Calculated properties

HSEsol gives the (100) surface plane of NaAgF2 [C2/m, no. 12] (13.6-Å-thick slab) a calculated smallest valence-to-conduction band gap at the same k-point of 3.833 eV.
PBEsol+DMFT gives the point defect Nb(Zn) in wurtzite ZnO [P63mc, no. 186] (1 in every 18 substituted) a largest paramagnetic-state d-shell local moment at long times of 1.851 μ_B and a largest instantaneous d-shell moment m_inst of 2.104 μ_B.